Calculated properties

| Compound | Space group | Method | Remark | Result |
|---|---|---|---|---|
| LaPtAu | Imm2 | r2SCAN | - | occupation n_5d per La atom 2.0; occupied La 5d band center relative to the Fermi level -3.08 eV; occupation n_4f per La atom 0.2; occupied La 4f band center relative to the Fermi level -2.50 eV; occupation n_5d per Pt atom 9.1; occupied Pt 5d band center relative to the Fermi level -2.94 eV |
| LaYMg2 | Fm-3m | r2SCAN | metallic, and in good metals electrons carry most of the heat | B/G 1.68; longitudinal wave velocity 4.19 km/s; transverse speed of sound 2.42 km/s; Debye velocity 2.68 km/s; θ$_{D}$ 258 K; κ$_{L}$,min 0.53 W m⁻¹ K⁻¹ |
| C$_{7}$H$_{6}$Cl$_{4}$N$_{2}$O$_{2}$ | Cc | r2SCAN+rVV10 | - | energy separation between the two highest valence bands 0.00 eV |
| Ta4Nb3Co6 | R-3m | r2SCAN | - | net spin moment 0.08 Bohr magnetons per atom |